Computed values

Calculations on the (0 1 0) surface plane of TiRu₃Al₂ (Cmmm) (film 12.7 angstroms in thickness) with r²SCAN yield a mean distance to the nearest neighbour of 2.574 Å, a distance between the film's outermost nuclei of 10.52 Å and a shortest distance between two atoms of 2.565 Å.
With r²SCAN, we obtain for Zr2InN (R-3m) a volume of 17 Å³/atom.
With GGA-PBEsol, we obtain for Ba substituting for Sr in Sr2NiZn2P3 (P63/mmc) (1 in 12) a density of states within about 0.4 eV of the Fermi level of 0.375 states/eV per atom and a largest spin moment on one atom of 0.040 μB.
With GGA-PBEsol, we obtain for substitutional titanium on the manganese site in YMn₆Sn₆ (P6/mmm) (site fraction 1/18) (remark: doubtful) a density of states within about 0.4 eV of the Fermi level of 0.606 states/eV per atom, a spin polarisation near the Fermi level of -9.60 %, a net spin moment of the cell of 34.84 μB and a largest spin moment on one atom of 2.470 μB.
With r²SCAN, we obtain for the (0 1 0) surface plane of Zr₄Co (Ibam) (film 6.3 angstroms in thickness) a surface energy of 1.6 J/m2.
Calculations on Hf₄Zr₃CN₆ (Cm) with GGA-PBEsol yield a density of states within about 0.4 eV of the Fermi level of 0.299 states/eV per atom.
With GGA-PBEsol, we obtain for substitutional nickel on the palladium site in La₂FePdO₆ (R3̄) (site fraction 1/4) (remark: not the ground state; doubtful) a substitution energy of -1.3 eV.
With MACE-MPA-0 (machine-learned potential), we obtain for Fe6PdNi5 (Cmmm) a formation energy of 0.0 eV/atom.